Computed values

| compound | symmetry | theory | result |
|---|---|---|---|
| Cu4AuBi | F-43m | r²SCAN | unscreened Drude plasma energy 5.75 eV; energy of the lowest plasmon mode 14.80 eV; plasmonic quality factor −ε_1/ε_2 at 633 nm 0.62; solar absorptance of an opaque sample 27 %; T_vis of a 10 nm film 25 %; mean imaginary dielectric constant ε₂ due to interband transitions at wavelengths of 800 to 2500 nm 64 |
| Au5Sb4 | I4/m | r²SCAN+rVV10 | unscreened Drude plasma energy 5.50 eV; minimum unscreened plasma energy over polarizations 4.03 eV; energy of the lowest plasmon mode 10.69 eV; plasmonic quality factor −ε_1/ε_2 at 633 nm 0.69; solar absorptance of an opaque sample 28 %; T_vis of a 10 nm film 21 % |